DFT results

| Compound | Space group | Theory | Incompressibility [GPa] |
|---|---|---|---|
| trigonal SiSSe | P3m1 | PET-MAD-S 1.6+D3(BJ) (machine-learned potential) | 51 |
| trigonal InAg5SbO6 | P312 | MACE-MPA-0 (machine-learned potential) | 111 |